First-principles data

NOClF4 (space group No. 8) was studied in r2SCAN+D4, where its heat of formation equals -0.61 eV/atom.
LiRuO2 (space group No. 58) was studied in r2SCAN, where its solar absorption efficiency of a flat surface equals 52 % and its daylight transmittance at a film thickness of 200 nm equals 0.0 %.
sodium trifluoroberyllate (space group No. 146) was studied in r2SCAN+rVV10, where its computed Eg (direct) equals 7.36 eV.
Within r2SCAN, CdSiO3 (space group R-3) is found to have a heat of formation of -2.21 eV/atom. In the lab, CdSiO3 (phase not stated) shows a formation enthalpy of -1189 kJ/mol (298 K).